Calculated properties

compound; space group; system; method; result
Ce₃Ag₄Sn₄; Immm, #71; -; r2SCAN meta-GGA; "density 8.07 g/cm³; energy above competing phases -30 meV/atom; cohesive energy 3.89 eV/atom; states at Fermi level 0.32 per eV per atom"
CaGe2O5; P-1; -; an optimally tuned hybrid with spin-orbit coupling; computed band gap 5.67 eV
NdNiGe2; Cmcm; (110) surface, no spin; r2SCAN meta-GGA; work function 3.16 eV
ZnIn₂SnAs₄; I4̄2m, #121; -; the study of doping limits (r2SCAN, against HSE06's band edges); "n-type doping limit below the conduction-band bottom -0.43 eV; p-type doping limit above the valence-band top 0.06 eV"